DFT results

With PBEsol, we obtain for La4InGa3O12 (space group P-1) (remark: without LO-TO splitting) a maximum zone-center phonon frequency (no LO-TO splitting) of 665 cm^-1.

With vdW-DF2, we obtain for COTe (space group R3m, #160) a polycrystalline shear modulus in the Voigt-Reuss-Hill approximation of 3.59 GPa, a polycrystalline Young's modulus (Hill) of 9.19 GPa, a second-order elastic constant C11 of 9.35 GPa, a second-order elastic constant C12 of 3.84 GPa and a second-order elastic constant C13 of 2.34 GPa.

With LDA, we obtain for L12 UAl3 (+2.25% uniaxial strain along [001]) (remark: not the ground state) a DOS within ~0.2 eV of E_F of 1.565 states/eV per atom, a spin polarization P close to the Fermi level of 34.02 %, a maximum site-projected spin moment of 1.668 μB, a strain energy per atom of 4.101 meV/atom and a tension-positive uniaxial stress of 3.268 GPa.

With HSEsol, we obtain for Nb4Ru4CN3 (space group Amm2, #38) a computed bandgap of 0.00 eV.